DFT results

(10-10)-oriented Sc3AsS2 surface (space group P-3m1, #164), film 12.9 angstroms in thickness by v2-sregTM => density of states within about 0.2 eV of the Fermi level 0.482 states/eV per atom
LaNiCuAl2 (space group P4/nmm), (100) surface, 6.3 Å film by HSE => density of states within about 0.2 eV of the Fermi level 0.627 states/eV per atom
(010)-oriented NiRhY4 surface (space group C2/c, #15), film 13.1 angstroms in thickness by r²SCAN => density of states within about 0.2 eV of the Fermi level 1.028 states/eV per atom
(101)-oriented MnCaSb2 surface (space group P4/nmm, #129), film 11.9 angstroms in thickness by HSE (remark: not the ground state) => density of states within about 0.2 eV of the Fermi level 0.293 states/eV per atom, spin polarisation near the Fermi level -2.26 %, largest spin moment on one atom 4.221 μB
(110)-oriented Pd3V2 surface (space group I4/mmm, #139), film 3.8 angstroms in thickness by GGA-PBEsol => density of states within about 0.2 eV of the Fermi level 1.326 states/eV per atom
RuCoCu2 (space group P4/mmm), (110) surface, 8.8 Å film by DFT-LDA => density of states within about 0.2 eV of the Fermi level 1.380 states/eV per atom, spin polarisation near the Fermi level -20.76 %, largest spin moment on one atom 1.775 μB
Zr8Sc, (001) film, ~9 Å thick, outermost Sc replaced by Hf by r²SCAN => density of states within about 0.2 eV of the Fermi level 1.355 states/eV per atom
Sn2Au3 (space group Fdd2, #43) by TM => density of states within about 0.2 eV of the Fermi level 0.301 states/eV per atom
Ni3Ta, (0001) film, ~13 Å thick, outermost Ni replaced by Cu by BEEF-vdW => density of states within about 0.2 eV of the Fermi level 1.022 states/eV per atom
Ba8Au2P (space group C2/m), (100) surface, 19.9 Å film by r²SCAN => density of states within about 0.2 eV of the Fermi level 0.910 states/eV per atom
(0001)-oriented Mo6V surface (space group R-3m, #166), film 18.8 angstroms in thickness by r2SCAN+SOC => density of states within about 0.2 eV of the Fermi level 0.564 states/eV per atom
(100)-oriented Cu8As surface (space group I4/mmm, #139), film 7.7 angstroms in thickness by GGA-PBEsol => density of states within about 0.2 eV of the Fermi level 0.235 states/eV per atom
(100)-oriented Hf2CN surface (space group P4/nmm, #129), film 8.0 angstroms in thickness by GGA-PBEsol => density of states within about 0.2 eV of the Fermi level 0.390 states/eV per atom
(100)-oriented Ni2HfSi2 surface (space group P4/nmm, #129), film 3.7 angstroms in thickness by vdW-DF2 (remark: doubtful) => density of states within about 0.2 eV of the Fermi level 0.680 states/eV per atom
Sn3RuSr (space group I4mm, #107) by TM => density of states within about 0.2 eV of the Fermi level 0.720 states/eV per atom
MgScPt, (001) film, about 8 Å thick (on the ordered crystal's own axes), with Ti for the outermost Sc by HSE => density of states within about 0.2 eV of the Fermi level 0.652 states/eV per atom